First-principles data

When TlNaTeBr₄Cl₂ (No. 5) (lattice fixed to that of KNaTeBr₄Cl₂) is calculated with DFT-HSE06, the theoretical lowest direct bandgap is 3.165 eV.
We ran DFT-PBEsol on CaBePH (P3m1) and found that its theoretical lowest direct bandgap is 1.914 eV.
We ran DD-r²SCANH on Rb₂HfF₆ (No. 225) and found that its theoretical lowest direct bandgap is 13.03 eV.
When WSTe (No. 164) ((0001) plane strained biaxially by +2.4%) is calculated with rev-vdW-DF2, the theoretical lowest direct bandgap is 1.232 eV.
We ran optB88-vdW on Au₂CuPS₄ (No. 82) and found that its theoretical lowest direct bandgap is 0.413 eV.
We ran HISS on CuSiSbS (No. 160) (lattice fixed to that of CuSiAsS) and found that its theoretical lowest direct bandgap is 2.059 eV.
When ZrO2 (P42/nmc) (at 5 GPa) is calculated with SCAN+rVV10, the theoretical lowest direct bandgap is 4.709 eV. When ZrO2 (tetragonal, P42/nmc) is measured, the smallest direct gap is 5.87 eV (film, nanostructure, 5 nm layers in Al2O3 nanolaminate, Al2O3 absorption subtracted, optical transmission and reflection).
We ran DD-r²SCANH on Ba₂La₂O₅ (No. 12) and found that its theoretical lowest direct bandgap is 5.166 eV.
We ran r²SCAN+D3(BJ) on ordered Sn₀.₇₅Ge₀.₂₅O₂ (No. 65) and found that its theoretical lowest direct bandgap is 1.816 eV.
When ZnIn₂Te₂Se₂ (No. 5) is calculated with DFT-HSE06, the theoretical lowest direct bandgap is 1.494 eV.
When CaPtWO6 (P312) is calculated with r²SCAN0+SOC, the theoretical lowest direct bandgap is 4.316 eV.
We ran DFT-HSE06 on CuAgB2S2Se2 (C2) (+0.8% biaxial strain in the (010) plane) and found that its theoretical lowest direct bandgap is 2.796 eV.
When MgTe (No. 216) ([001], [110] shear strain component = +6.75%) is calculated with r²SCAN50, the theoretical lowest direct bandgap is 5.245 eV. Experimentally, unstrained MgTe (zincblende, F-43m) has a band gap of 3.4 eV (direct, low temperature).
We ran evGW@r²SCAN on AlBN₂ (No. 7) (+0.5% uniaxial strain parallel to [001]) and found that its theoretical lowest direct bandgap is 5.161 eV.
We ran PBE0 on Li₃H₂F (No. 164) and found that its theoretical lowest direct bandgap is 6.154 eV.
We ran B3PW91 on Cs₃NaTe (No. 221) and found that its theoretical lowest direct bandgap is 1.331 eV.